| formula | space group | functional | remark | energy relative to the composition-weighted average of Bi3Te4 and Bi3S4 in their R-3m forms [meV atom⁻¹] |
|---|---|---|---|---|
| Bi3TeS3 | Cm | r2SCAN+D3(BJ) | doubtful | -5.782 |
| ordered Bi3Te3.5S0.5 | Cm | LDA | doubtful: it includes the strain energy of another functional's geometry | 20.74 |